We ran DFT-PBEsol on the (100) surface of TiMoC2 (I41/amd) and found that its surface energy γ is 1.58 J m-2.

We ran r2SCAN+rVV10 on the NaAlBiSb3(001) surface (No. 62) and found that its surface energy γ is 0.49 J m-2.

When the YNi2Si2(001) surface (No. 139) (spin-restricted) is calculated with DFT-r2SCAN, the surface energy γ is 1.89 J m-2.

We ran DFT-PBEsol on the Nd2BiO2(103) surface (No. 139) and found that its surface energy γ is 0.78 J m-2.

We ran DFT-PBEsol on the LaCuSnTe(102) surface (No. 129) (remark: perhaps lowered by a distortion) and found that its surface energy γ is 0.63 J m-2.

When the BePt4S5(103) surface (No. 115) is calculated with DFT-r2SCAN (remark: may be polar), the surface energy γ is 1.06 J m-2.

When the YTaIr2Sb2(100) surface (No. 122) is calculated with DFT-r2SCAN, the surface energy γ is 1.75 J m-2.

We ran DFT-r2SCAN on the Cs2Zn2(SO4)3(100) surface (No. 198) and found that its surface energy γ is 0.30 J m-2.

When the CaBe2Zn9(210) surface (No. 141) is calculated with DFT-r2SCAN, the surface energy γ is 1.19 J m-2.

When the SeO2(11-20) surface (No. 176) is calculated with r2SCAN+rVV10, the surface energy γ is 0.34 J m-2.

We ran DFT-r2SCAN on the (103) surface of CdIn2SiP4 (I-42m) and found that its surface energy γ is 0.87 J m-2.

When the (0001) surface of MnV5Cl12 (P-3m1) is calculated with r2SCAN+U+rVV10, the surface energy γ is 0.73 J m-2.

We ran DFT-r2SCAN on the V3N(112) surface (No. 20) and found that its surface energy γ is 3.02 J m-2.

We ran DFT-r2SCAN on the Sr6Mg23Cd(111) surface (No. 225) and found that its surface energy γ is 0.70 J m-2.

When the Ca2CrRe2O12(10-1) surface (No. 4) (spin-restricted) is calculated with DFT-r2SCAN, the surface energy γ is 0.31 J m-2.

When the Sc4MgAg3(100) surface (No. 47) is calculated with DFT-r2SCAN, the surface energy γ is 1.34 J m-2.

We ran DFT-PBEsol on the MgSi8C8(0001) surface (No. 187) (remark: may be polar) and found that its surface energy γ is 1.82 J m-2.

We ran r2SCAN+rVV10 on the ordered In0.25Al0.75As(210) surface (No. 215) and found that its surface energy γ is 1.08 J m-2.

We ran DFT-r2SCAN on the CrAlSi(105) surface (No. 107) and found that its surface energy γ is 1.85 J m-2.

We ran DFT-r2SCAN on the Gd2CuTiO6(111) surface (No. 11) (remark: may be polar) and found that its surface energy γ is 1.35 J m-2.

When the (012) surface of La3CuO6 (P2/m) is calculated with r2SCAN+U+rVV10, the surface energy γ is 1.18 J m-2.

When the Sc4Sb4SeS11(110) surface (No. 1) is calculated with DFT-r2SCAN, the surface energy γ is 0.44 J m-2.

We ran DFT-r2SCAN on the WO3(20-1) surface (No. 13) (remark: perhaps lowered by a distortion) and found that its surface energy γ is 0.50 J m-2.

We ran DFT-r2SCAN on the (11-26) surface of LiNbO3-type ZnSnO3 (R3c) (remark: may be polar) and found that its surface energy γ is 1.64 J m-2.

We ran DFT-r2SCAN on the LiMgCuSn(100) surface (No. 216) and found that its surface energy γ is 0.51 J m-2.

We ran r2SCAN+rVV10 on the Cu4Mn13Al11Te32(001) surface (No. 81) and found that its surface energy γ is 0.75 J m-2.

When the VS2(211) surface (No. 119) is calculated with DFT-r2SCAN, the surface energy γ is 0.33 J m-2.

We ran DFT-r2SCAN on the Cr9C7N2(091) surface (No. 38) (spin-restricted) and found that its surface energy γ is 3.65 J m-2.

When the (331) surface of In7AlP8 (F-43m) is calculated with r2SCAN+rVV10 (remark: may be polar), the surface energy γ is 1.06 J m-2.

When the ordered Hg0.25Zn0.75Sb2(10-3) surface (No. 4) is calculated with r2SCAN+rVV10 (remark: perhaps lowered by a distortion), the surface energy γ is 0.51 J m-2.

We ran DFT-r2SCAN on the Y2Al2C3(0001) surface (No. 166) and found that its surface energy γ is 1.64 J m-2.

When the MoTc2C2(10-15) surface (No. 194) is calculated with DFT-r2SCAN, the surface energy γ is 3.44 J m-2.